[r2SCAN] Mg2Pd5Sb (Pbam, #55): unscreened Drude plasma energy = 3.63 eV, smallest principal value of unscreened ħω_p = 3.26 eV, Q_LSP (−ε′/ε″) at 633 nm = 0.38, solar energy absorption of an opaque layer = 37 %, luminous transmittance T_lum for a 10 nm thin film = 24 %, hyperbolic spectral bandwidth Δ(ħω) = 0.00 eV
[r2SCAN] LaPt2ZnGa2 (P-3m1): unscreened Drude plasma energy = 5.27 eV, smallest principal value of unscreened ħω_p = 2.37 eV, lowest plasmon energy ħω_pl = 13.72 eV, Q_LSP (−ε′/ε″) at 633 nm = 0.18, solar energy absorption of an opaque layer = 38 %, luminous transmittance T_lum for a 10 nm thin film = 33 %
[r2SCAN] Ca2AuSn (P4/mmm, #123): unscreened Drude plasma energy = 4.46 eV, smallest principal value of unscreened ħω_p = 3.43 eV, lowest plasmon energy ħω_pl = 11.13 eV, Q_LSP (−ε′/ε″) at 633 nm = 1.0, solar energy absorption of an opaque layer = 35 %, luminous transmittance T_lum for a 10 nm thin film = 45 %
[r2SCAN] Rh6B2P (C2/m, #12): unscreened Drude plasma energy = 5.06 eV, smallest principal value of unscreened ħω_p = 4.65 eV, lowest plasmon energy ħω_pl = 19.33 eV, Q_LSP (−ε′/ε″) at 633 nm = 0.32, solar energy absorption of an opaque layer = 38 %, luminous transmittance T_lum for a 10 nm thin film = 28 %
[r2SCAN] Ba2PtAu2 (C2/m, #12): unscreened Drude plasma energy = 2.79 eV, smallest principal value of unscreened ħω_p = 2.35 eV, solar energy absorption of an opaque layer = 57 %, luminous transmittance T_lum for a 10 nm thin film = 39 %, hyperbolic spectral bandwidth Δ(ħω) = 0.00 eV, mean imaginary part of the interband dielectric function from 800 to 2500 nm = 15
[r2SCAN] ZrAu (P4/mmm, #123): unscreened Drude plasma energy = 6.38 eV, smallest principal value of unscreened ħω_p = 5.96 eV, lowest plasmon energy ħω_pl = 12.83 eV, Q_LSP (−ε′/ε″) at 633 nm = 0.64, solar energy absorption of an opaque layer = 35 %, luminous transmittance T_lum for a 10 nm thin film = 41 %
[r2SCAN] Ba2MgAg4Zn3 (P-4m2, #115): unscreened Drude plasma energy = 4.65 eV, smallest principal value of unscreened ħω_p = 4.21 eV, lowest plasmon energy ħω_pl = 8.21 eV, Q_LSP (−ε′/ε″) at 633 nm = 0.97, solar energy absorption of an opaque layer = 27 %, luminous transmittance T_lum for a 10 nm thin film = 34 %
[r2SCAN] Ti4TaNb2 (P-1, #2): unscreened Drude plasma energy = 3.65 eV, smallest principal value of unscreened ħω_p = 3.45 eV, lowest plasmon energy ħω_pl = 18.86 eV, Q_LSP (−ε′/ε″) at 633 nm = 0.25, solar energy absorption of an opaque layer = 36 %, luminous transmittance T_lum for a 10 nm thin film = 26 %
[r2SCAN] RbAu4In2 (I4/mcm, #140): unscreened Drude plasma energy = 4.86 eV, smallest principal value of unscreened ħω_p = 3.92 eV, lowest plasmon energy ħω_pl = 8.69 eV, Q_LSP (−ε′/ε″) at 633 nm = 0.28, solar energy absorption of an opaque layer = 33 %, luminous transmittance T_lum for a 10 nm thin film = 35 %
[r2SCAN] Ca2Rh2Zn3 (C2/m, #12): unscreened Drude plasma energy = 4.39 eV, smallest principal value of unscreened ħω_p = 3.50 eV, lowest plasmon energy ħω_pl = 11.12 eV, Q_LSP (−ε′/ε″) at 633 nm = 0.48, solar energy absorption of an opaque layer = 38 %, luminous transmittance T_lum for a 10 nm thin film = 37 %
[r2SCAN] V3Al (P4/mmm): unscreened Drude plasma energy = 2.76 eV, smallest principal value of unscreened ħω_p = 1.49 eV, lowest plasmon energy ħω_pl = 17.72 eV, solar energy absorption of an opaque layer = 44 %, luminous transmittance T_lum for a 10 nm thin film = 19 %, hyperbolic spectral bandwidth Δ(ħω) = 0.00 eV
[r2SCAN] LaWC2 (Pnma, #62): unscreened Drude plasma energy = 2.80 eV, smallest principal value of unscreened ħω_p = 2.49 eV, lowest plasmon energy ħω_pl = 13.85 eV, solar energy absorption of an opaque layer = 53 %, luminous transmittance T_lum for a 10 nm thin film = 31 %, hyperbolic spectral bandwidth Δ(ħω) = 0.00 eV